Simulation summary

* amorphous indium gallium zinc oxide with an atomic ratio of In:Ga:Zn = 1:3:2, Zn atom (neighbours O at 1.94, 1.98, 2.09 and 2.44 Å; nearest metal In at 2.95 Å; 2.01 Å from the defect) at an O vacancy (charge +1; the missing O was bonded to 1 In, 1 Ga and 1 Zn; nearest metals Ga at 1.7 Å, Zn at 2.0 Å, In at 2.5 Å, Ga at 3.1 Å and In at 3.4 Å): DFT (r2SCAN) (remark: not checked against measurements; a learned potential made the glass; the isotropic part lacks core polarization; this form is never the stable one in HSE06) isotropic ⁶⁷Zn hyperfine coupling 109 MHz, principal ⁶⁷Zn hyperfine value (smallest in size) 100 MHz, principal ⁶⁷Zn hyperfine value (middle in size) 103 MHz, principal ⁶⁷Zn hyperfine value (largest in size) 124 MHz
* gas-phase dissociation GeH3(NHMe) → GeH2(NHMe) + H: ωB97M-V//ωB97X-D3(BJ) (remark: not checked against measurements) bond dissociation energy at 0 K 3.37 eV
* Pca2₁ Hf₀.₅Zr₀.₅O₂ with 12.5% Sc on cation sites, compensated by vacancies on 3.12% of O sites, (111) film with εxx = εyy = +2% in the film plane, one quasirandom Hf₁₄Zr₁₄Sc₄O₆₂ supercell, monodomain, index 1 for the long axis, index 3 for the polarization direction relative to fluorite: DFT (r2SCAN) (remark: not checked against measurements; the polar phase is strongly distorted) piezoelectric constant e31 -1.98 C/m², piezoelectric constant e32 -2.20 C/m², piezoelectric constant e15 -0.22 C/m², piezoelectric constant e24 0.46 C/m²
* bare cubic TaN(100), distorted, surface Ta atom (bonded to 5 N, and to O of the adsorbate; 0.6 Å below the adsorbate-free surface's top heavy atom; one of 2 alike) beside intact adsorbed acetic acid, coverage 0.65 per nm²: PBEsol ΔSCF on r2SCAN+rVV10 geometries (remark: its lab check passed, but had no case like this; the thin slab distorts; the surface is metastable, as it has a lower form; the slab is probably too thin, so it may be 0.4 eV off; at best metastable, as a reacted form is lower) core-level Ta 4f7/2 binding-energy shift (relative to the substrate's own line) -0.13 eV